Computed values

r2SCAN ΔSCF gives a Ti atom (bonded to 1 H at 1.97 Å and 5 N at 2.02 to 2.17 Å; bonded to the added H; 4.1 Å into the electrode from the electrode's outer plane) at interstitial H (2.7 Å into the electrode from the electrode's outer plane) in a stack of m-phase HfO2(010) film between TiN(001) contacts with 3.7 added oxygen atoms per square nanometer (remark: atoms' shifts narrowly missed their lab check; one small model of the interface) a Ti 2p chemical shift relative to the same atom in the absence of the defect of -0.18 eV.
CCSD(T)//ωB97X-D3(BJ) gives the gas-phase ion-pair formation e⁻ + BH2(OEt) → BH(OEt)⁺ + H⁻ + e⁻ (remark: not checked against measurements) a thermochemical threshold at 0 K of 9.86 eV.
DD-r2SCAN gives a pair made of Cl on the C site and a vacant C site in 4H-SiC (P6_3mc) (at two h-type C lattice sites, spin moment 1 μB in the +2 charge state and 0 μB in the +1 charge state, the +2 state being metastable rather than the lowest-energy form) (remark: such barriers missed their lab check, and real ones can be far lower) a classical activation energy for electron capture at charge +2, from the CC diagram of 1.93 eV, a Marcus barrier height for electron trapping at the defect with charge +2 of 1.09 eV, a classical hole capture barrier at charge +1 from the configuration coordinate diagram of 0.86 eV and a Marcus hole-capture barrier, q = +1 of 0.37 eV.
scalar-relativistic MP2 gives the H + Ir system (two neutral atoms in free space) (lowest state found, referenced to the free atoms) (remark: not checked against measurements) an interatomic potential at 0.07 Å of 8345.8 eV, an interatomic potential at 0.1 Å of 4749.3 eV, an interatomic potential at 0.125 Å of 3247.1 eV, an interatomic potential at 0.15 Å of 2320.1 eV, an interatomic potential at 0.2 Å of 1286.3 eV and an interatomic potential at 0.25 Å of 782.0 eV.
transition-state theory on HSE06-D3(BJ)//r2SCAN+rVV10 gives the reaction N-H* + HfCp(OMe)3 → N-Hf(C5H5)(OMe)2* + MeOH (HfCp(OMe)3 = (cyclopentadienyl)trimethoxohafnium) at a full inhibitor layer of acetic acid (bound by AcOH + NH2* → C2H3O2* + NH3; 4.3 per nm²) on amorphous Si3N4, surface groups: 4.3 NH2/nm² + 4.3 NH/nm² (surface cell area 1.16 nm², p = 10 Pa) (remark: not checked against measurements; its edge-sharing tetrahedra may be unusually reactive; one patch of a glass that a learned potential made; the slab has a lower form; with estimated vibrations) an Arrhenius activation energy of the reaction from the adsorbed state at 250 °C of 1.48 eV, a log10 of the rate constant from the adsorbed state in s⁻¹ at 250 °C of -1.2, a log10(k_rev/s⁻¹) at 250 °C of 10.0 and a log10 of the reactive sticking coefficient at 250 °C of -18.8.
r2SCAN+rVV10 on rescaled rev-vdW-DF2 geometries predicts that one P atom filling a single Ru vacancy 2.1 Å beneath the Al/Ru-terminated (110) facet of RuAl (remark: the same calculation in rev-vdW-DF2 missed its lab check on pure metals; the slab may have a lower magnetic state) has a ΔE_sub (P from PH3(g) − 3/2 H2(g), Ru to Ru(s)) of 0.21 eV and an E_segr from a like site at 4.2 Å depth to this site (negative if exothermic) of -0.69 eV.
RPBE//rev-vdW-DF2 predicts that the bimolecular surface step Rh(PF3)2(ad) + Al(CH3CH(CH2)CH3)3Cl(ad) → Rh(CH3CH(CH2)CH3)(PF3)2(ad) + Al(CH3CH(CH2)CH3)2Cl(ad) on the Al/Rh-terminated (110) facet of RhAl has an E_act vs. separately adsorbed reactants of 1.45 eV.
r²SCAN predicts that an interstitial O2 molecule in amorphous In-Ga oxide (In:Ga = 3:1) (charge 0, as a triplet O2 molecule, with O bonded to In at 2.64 Å, and O bonded to In at 2.51 Å, In at 2.51 Å) (remark: a learned potential made the glass) has a d(O–O) of 1.227 Å, a highest local vibrational mode frequency of the defect (harmonic, frozen host) of 1396 cm⁻¹ and an average partial charge of that oxygen from Bader analysis of -0.14 e.
PBEsol gives HfO2:Gd (Pca2₁, 6.25% cation-site substitution, 1.56% of O sites vacant for charge balance) ((111) layer biaxially strained by +2%, one Hf30Gd2O63 quasirandom cell, no configurational averaging) (remark: not checked against measurements) an a-axis lattice parameter of 5.288 Å, a cell length b of 5.080 Å and a unit-cell dimension along the c axis of 5.107 Å.
ωB97X-D3(BJ) gives gaseous Ta(iPr)F4 (name: tetrafluoro(isopropyl)tantalum) a stockholder (Hirshfeld) charge on Ta of 0.90 e, an isopropyl Hirshfeld charge of 0.00 e, an algebraically smallest Hirshfeld charge of an individual fluorine atom of -0.24 e and a highest net charge on an individual fluorine atom from Hirshfeld population analysis of -0.22 e.
rev-vdW-DF2//r2SCAN+rVV10 gives amorphous SiO2 bearing 4.1 OH per nm², with adsorbed Mo(C6H6)2 (associative (non-dissociative) adsorption at 0.69 nm⁻²) (remark: the same calculation in r2SCAN+rVV10 missed its lab check; one small patch, and a learned potential made the glass; the surface is metastable, as it has a lower form) an adsorbate binding energy Eb (more negative = stronger binding) of -0.94 eV.
detailed balance with unit sticking on rev-vdW-DF2 gives adsorbed C6H6 on Rh(111) (remark: this method missed its lab check on binding energies; some starts fell apart, so it may be short-lived) a log10 of the desorption rate constant in s⁻¹ at 200 °C of -7.8, a log10 of the desorption rate constant in s⁻¹ at 300 °C of -3.4 and a log10 of the desorption rate constant in s⁻¹ at 400 °C of -0.4.
HSE06 (relaxed in HSE06) gives H interstitial in amorphous In-Ga-O (In:Ga = 1:5) (180-atom supercell, sample 4) (remark: a learned potential made the glass; the activation energy is too high, to judge by measurements) a long-range migration barrier from the lowest-energy site, charge state +1 of 1.43 eV.
ωB97M(2)//PBE0-D3(BJ) gives the gas-phase reaction Al(Me-amd)(CH3)2 → Al(CH3NC(CH2)NCH3)(CH3) + CH4 (Me-amd: N,N'-dimethylacetamidinate) (remark: not checked against measurements) a reaction enthalpy ΔrH at T = 298 K of 133.9 kJ mol⁻¹.
HSE06 predicts that interstitial O near the interface of amorphous HfO2 on amorphous SiO2 (0.7 Å into the amorphous SiO2 from interface 2, bonded to 1 Hf + 1 Si at charge 0, bonded to 2 Hf + 1 Si at charge -2) (remark: one site in one model; the defect moves or rebonds away from this site; its depth differs with its charge; this method missed its lab check; includes rebonding) has a ΔQ between the relaxed geometries of charge states 0 and -2 of 21.4 amu^½ Å.
RPBE//rev-vdW-DF2 predicts that SiCl2(a) → SiCl(a) + Cl(a) on NiSi(111)-Ni/Si has an ETS − EIS, with the adsorbed reactant as initial state of 0.54 eV and an ETS relative to the gas-phase reactant of -1.25 eV.